crystal	case	method	remark	initial-state chemical shift of the In 1s binding energy from its mean in the defect-free film [eV]	initial-state contribution to the In 1s binding energy shift, referenced to the same atom with no defect present [eV]
amorphous In2O3	In atom (bonded to 5 O; 3.28 Å from the defect) at interstitial H (charge -1; as H on metal; nearest metals In at 1.8 Å, In at 2.0 Å, In at 3.1 Å, In at 3.2 Å and In at 3.2 Å)	DFT (r2SCAN)	not checked against measurements; a learned potential made the glass; usually not the lowest form at this charge; without the cell's charged background, about 0.2 eV higher per unit of positive charge; with the core hole its sign may differ	0.31	0.05